Ruddlesden–Popper NaO4PrTi, (101) face, O-terminated, with Pr beneath; r²SCAN; surface relaxation Δz of the outer O atoms (relative to the slab center, outward positive): -0.07 angstrom
Pt6Si5 (#11), (100) face, Pt-terminated, with Si and Pt beneath; r²SCAN; surface relaxation Δz of the outer Pt atoms (relative to the slab center, outward positive): -0.06 angstrom
HfNb8 (#12), (11-3) face, HfNb8-terminated, with HfNb8 beneath; r²SCAN; surface relaxation Δz of the outer Nb atoms (relative to the slab center, outward positive): -0.12 angstrom; surface relaxation Δz of the outer Hf atoms (relative to the slab center, outward positive): 0.02 angstrom
calcium arsenate fluoride (#2), (001) face, CaF-terminated, with As beneath; r²SCAN; surface relaxation Δz of the outer F atoms (relative to the slab center, outward positive): -0.03 angstrom; surface relaxation Δz of the outer Ca atoms (relative to the slab center, outward positive): -0.35 angstrom
OS2Tm2 (#14), (10-2) face, S-terminated, with Tm beneath; r²SCAN; surface relaxation Δz of the outer S atoms (relative to the slab center, outward positive): -0.09 angstrom
CuAs2O6 (C2/c), (100) surface, ending in O over O, As and O; r²SCAN; surface relaxation Δz of the outer O atoms (relative to the slab center, outward positive): -0.19 angstrom
AuIn2Zr3 (#123), (100) face, terminated by half a layer of AuIn2, with 3 Zr beneath; r²SCAN; surface relaxation Δz of the outer Au atoms (relative to the slab center, outward positive): -0.01 angstrom; surface relaxation Δz of the outer In atoms (relative to the slab center, outward positive): -0.09 angstrom
sarcopside-type nickel phosphate, (100) face, O-terminated, with NiPO2 beneath; r²SCAN+U; surface relaxation Δz of the outer O atoms (relative to the slab center, outward positive): -0.06 angstrom
Ge2Pd (#225), (110) face, terminated by half a layer of Ge2Pd, with Ge2Pd beneath; r²SCAN; surface relaxation Δz of the outer Pd atoms (relative to the slab center, outward positive): -0.39 angstrom; surface relaxation Δz of the outer Ge atoms (relative to the slab center, outward positive): -0.23 angstrom
CNZr6 (#163), (10-10) face, Zr4C-terminated, with Zr4N2 beneath; r²SCAN; surface relaxation Δz of the outer C atoms (relative to the slab center, outward positive): -0.20 angstrom
Ag2GeS3 (#9), (010) face, Ag-terminated, with S beneath; r²SCAN; surface relaxation Δz of the outer Ag atoms (relative to the slab center, outward positive): -0.70 angstrom
YCr2Al20 (Fd-3m), (110) surface, ending in half a plane of CrAl over 2 Al; r²SCAN; surface relaxation Δz of the outer Cr atoms (relative to the slab center, outward positive): 0.03 angstrom; surface relaxation Δz of the outer Al atoms (relative to the slab center, outward positive): -0.32 angstrom
Bi5CaY4 (#71), (001) face, terminated by half a layer of CaBi, with Y beneath; r²SCAN+rVV10; surface relaxation Δz of the outer Ca atoms (relative to the slab center, outward positive): -0.14 angstrom; surface relaxation Δz of the outer Bi atoms (relative to the slab center, outward positive): 0.02 angstrom
Ge3Sm2Zn6 (#189), (10-10) face, Ge-terminated, with Sm beneath; r²SCAN; surface relaxation Δz of the outer Ge atoms (relative to the slab center, outward positive): 0.05 angstrom
pyrochlore Lu2Ti2O7 (Fd-3m), (100) surface, ending in half a plane of Lu2Ti2 over O; r²SCAN; surface relaxation Δz of the outer Lu atoms (relative to the slab center, outward positive): -0.51 angstrom; surface relaxation Δz of the outer Ti atoms (relative to the slab center, outward positive): -0.46 angstrom
LaP2Rh2 (#129), (101) face, P-terminated, with Rh beneath; r²SCAN; surface relaxation Δz of the outer P atoms (relative to the slab center, outward positive): -0.34 angstrom
AgInTe4Zn2 (#121), (101) face, terminated by half a layer of Ag, with Te beneath; r²SCAN+rVV10; surface relaxation Δz of the outer Ag atoms (relative to the slab center, outward positive): -0.93 angstrom
Cu5O2(AsO4)2 (P-1), (110) surface, ending in CuO over O; r²SCAN; surface relaxation Δz of the outer O atoms (relative to the slab center, outward positive): 0.18 angstrom; surface relaxation Δz of the outer Cu atoms (relative to the slab center, outward positive): -0.38 angstrom
HfTiO4 (P2/c), (10-1) surface, ending in O over HfTiO2; r²SCAN; surface relaxation Δz of the outer O atoms (relative to the slab center, outward positive): 0.21 angstrom
RuSiTi (#62), (101) face, Si-terminated, with Ti beneath; r²SCAN; surface relaxation Δz of the outer Si atoms (relative to the slab center, outward positive): 0.02 angstrom
γ-boron, (010) face, terminated by B (out of 3 B), with 2 B (out of 3 B), 2 B, 2 B, 2 B, 2 B, 3 B, 3 B and 2 B beneath; r²SCAN; surface relaxation Δz of the outer B atoms (relative to the slab center, outward positive): -0.14 angstrom
sodium metathioborate (#167), (11-20) face, Na2S-terminated, with S beneath; r²SCAN; surface relaxation Δz of the outer Na atoms (relative to the slab center, outward positive): -0.36 angstrom; surface relaxation Δz of the outer S atoms (relative to the slab center, outward positive): 0.05 angstrom
IrTi2 (#139), (001) face, terminated by half a layer of Ir, with Ti beneath; r²SCAN; surface relaxation Δz of the outer Ir atoms (relative to the slab center, outward positive): -0.29 angstrom
Mg3Ru2Y4 (#10), (001) face, Mg-terminated, with Y beneath; r²SCAN; surface relaxation Δz of the outer Mg atoms (relative to the slab center, outward positive): -0.17 angstrom
bcc calcium, (211) face, Ca-terminated, with Ca beneath; r²SCAN; surface relaxation Δz of the outer Ca atoms (relative to the slab center, outward positive): -0.30 angstrom
HfVGe (I4/mmm), (103) surface, ending in half a plane of V over Ge; r²SCAN; surface relaxation Δz of the outer V atoms (relative to the slab center, outward positive): -0.07 angstrom
Mg2OS (Pmmn), (101) surface, ending in S over MgO; r²SCAN; surface relaxation Δz of the outer S atoms (relative to the slab center, outward positive): 0.06 angstrom
Bi4GeS7 (#8), (010) face, Bi4GeS7-terminated, with Bi4GeS7 beneath; r²SCAN+rVV10; surface relaxation Δz of the outer Bi atoms (relative to the slab center, outward positive): -0.12 angstrom; surface relaxation Δz of the outer Ge atoms (relative to the slab center, outward positive): -0.20 angstrom
Ba3IrLaO6 (#167), (11-20) face, terminated by 2 Ba, with 2 O beneath; r²SCAN; surface relaxation Δz of the outer Ba atoms (relative to the slab center, outward positive): -0.19 angstrom
AgCuIn2S4 (#121), (102) face, S-terminated, with AgCuIn2S2 beneath; r²SCAN; surface relaxation Δz of the outer S atoms (relative to the slab center, outward positive): -0.03 angstrom
C12H12Dy2N2O16 (P-1), (10-1) surface, ending in H (out of HO) over H (out of DyH), half a plane of O, H, O, half a plane of O, Dy (out of DyH), 2 C, O (out of HO) and H; r²SCAN+rVV10; surface relaxation Δz of the outer H atoms (relative to the slab center, outward positive): -0.13 angstrom
Ba9In4N (#87), (110) face, Ba-terminated, with In beneath; r²SCAN; surface relaxation Δz of the outer Ba atoms (relative to the slab center, outward positive): -0.49 angstrom